Simulation summary

[r2SCAN meta-GGA] Sr5V3O12Br in P63/m: root-mean-square displacement of bromine along the c axis at 298 K = 0.115 Å, u_rms,⊥c(Br, 298 K) = 0.113 Å
[r2SCAN+rVV10] K4ZnP2 in R-3m: root-mean-square displacement of potassium along the c axis at 298 K = 0.199 Å, u_rms,⊥c(K, 298 K) = 0.161 Å, root-mean-square displacement of zinc along the c axis at 298 K = 0.132 Å, u_rms,⊥c(Zn, 298 K) = 0.138 Å, root-mean-square displacement of phosphorus along the c axis at 298 K = 0.133 Å, u_rms,⊥c(P, 298 K) = 0.153 Å
[r2SCAN+U] BaVS₂O₈ in R3̄, No. 148: root-mean-square displacement of oxygen along the c axis at 298 K = 0.111 Å, u_rms,⊥c(O, 298 K) = 0.099 Å
[r2SCAN meta-GGA] scheelite-type RuKO₄: root-mean-square displacement of potassium along the c axis at 298 K = 0.137 Å, u_rms,⊥c(K, 298 K) = 0.147 Å, root-mean-square displacement of ruthenium along the c axis at 298 K = 0.130 Å, u_rms,⊥c(Ru, 298 K) = 0.124 Å, root-mean-square displacement of oxygen along the c axis at 298 K = 0.161 Å, u_rms,⊥c(O, 298 K) = 0.164 Å
[r2SCAN meta-GGA] CdLi₂SiO₄ in Pnma, No. 62: square root of the a-axis mean-square displacement of Si at 298 K = 0.074 Å, √⟨u_b²⟩ of Si at 298 K = 0.066 Å, root-mean-square displacement of silicon along the c axis at 298 K = 0.070 Å, square root of the a-axis mean-square displacement of O at 298 K = 0.092 Å, √⟨u_b²⟩ of O at 298 K = 0.085 Å, root-mean-square displacement of oxygen along the c axis at 298 K = 0.089 Å
[r2SCAN meta-GGA] Cd2Os(CN)6 in P-31m: root-mean-square displacement of cadmium along the c axis at 298 K = 0.112 Å, u_rms,⊥c(Cd, 298 K) = 0.101 Å, root-mean-square displacement of osmium along the c axis at 298 K = 0.077 Å, u_rms,⊥c(Os, 298 K) = 0.090 Å, root-mean-square displacement of carbon along the c axis at 298 K = 0.099 Å, u_rms,⊥c(C, 298 K) = 0.107 Å
[r2SCAN meta-GGA] CuLa₃GeS₇ in P6₃, No. 173: root-mean-square displacement of sulfur along the c axis at 298 K = 0.096 Å, u_rms,⊥c(S, 298 K) = 0.091 Å
[r2SCAN+U] angelellite (Fe₄O₁₁As₂): square root of the a-axis mean-square displacement of Fe at 298 K = 0.066 Å, √⟨u_b²⟩ of Fe at 298 K = 0.069 Å, root-mean-square displacement of iron along the c axis at 298 K = 0.077 Å, square root of the a-axis mean-square displacement of As at 298 K = 0.067 Å, √⟨u_b²⟩ of As at 298 K = 0.060 Å, root-mean-square displacement of arsenic along the c axis at 298 K = 0.060 Å
[r2SCAN+rVV10] YOCl in R3̄m, No. 166: root-mean-square displacement of yttrium along the c axis at 298 K = 0.092 Å, u_rms,⊥c(Y, 298 K) = 0.072 Å, root-mean-square displacement of oxygen along the c axis at 298 K = 0.098 Å, u_rms,⊥c(O, 298 K) = 0.081 Å, root-mean-square displacement of chlorine along the c axis at 298 K = 0.098 Å, u_rms,⊥c(Cl, 298 K) = 0.103 Å
[r2SCAN meta-GGA] Mn₂BaAsP in I4mm, No. 107: root-mean-square displacement of barium along the c axis at 298 K = 0.112 Å, u_rms,⊥c(Ba, 298 K) = 0.111 Å, root-mean-square displacement of manganese along the c axis at 298 K = 0.099 Å, u_rms,⊥c(Mn, 298 K) = 0.086 Å, root-mean-square displacement of arsenic along the c axis at 298 K = 0.090 Å, u_rms,⊥c(As, 298 K) = 0.090 Å
[r2SCAN+U] VGa₂O₄ in Imma, No. 74: square root of the a-axis mean-square displacement of Ga at 298 K = 0.064 Å, √⟨u_b²⟩ of Ga at 298 K = 0.061 Å, root-mean-square displacement of gallium along the c axis at 298 K = 0.059 Å, square root of the a-axis mean-square displacement of V at 298 K = 0.064 Å, √⟨u_b²⟩ of V at 298 K = 0.058 Å, root-mean-square displacement of vanadium along the c axis at 298 K = 0.057 Å
[r2SCAN meta-GGA] Ba4Cu2O7 in P21/c: square root of the a-axis mean-square displacement of O at 298 K = 0.090 Å, √⟨u_b²⟩ of O at 298 K = 0.098 Å, root-mean-square displacement of oxygen along the c axis at 298 K = 0.098 Å
[r2SCAN+rVV10] CuLa₃GeSe₇ in P6₃, No. 173: root-mean-square displacement of selenium along the c axis at 298 K = 0.097 Å, u_rms,⊥c(Se, 298 K) = 0.094 Å
[r2SCAN meta-GGA] Ni₄Zr₂HfSb₄ in I4̄2m, No. 121: root-mean-square displacement of hafnium along the c axis at 298 K = 0.066 Å, u_rms,⊥c(Hf, 298 K) = 0.062 Å, root-mean-square displacement of zirconium along the c axis at 298 K = 0.063 Å, u_rms,⊥c(Zr, 298 K) = 0.063 Å, root-mean-square displacement of nickel along the c axis at 298 K = 0.071 Å, u_rms,⊥c(Ni, 298 K) = 0.070 Å
[r2SCAN meta-GGA] Ge₃O₄ in Pbam, No. 55: square root of the a-axis mean-square displacement of Ge at 298 K = 0.080 Å, √⟨u_b²⟩ of Ge at 298 K = 0.089 Å, root-mean-square displacement of germanium along the c axis at 298 K = 0.073 Å, square root of the a-axis mean-square displacement of O at 298 K = 0.086 Å, √⟨u_b²⟩ of O at 298 K = 0.097 Å, root-mean-square displacement of oxygen along the c axis at 298 K = 0.073 Å
[r2SCAN meta-GGA] RuLi₃O₄ in P2/c, No. 13: square root of the a-axis mean-square displacement of O at 298 K = 0.079 Å, √⟨u_b²⟩ of O at 298 K = 0.077 Å, root-mean-square displacement of oxygen along the c axis at 298 K = 0.077 Å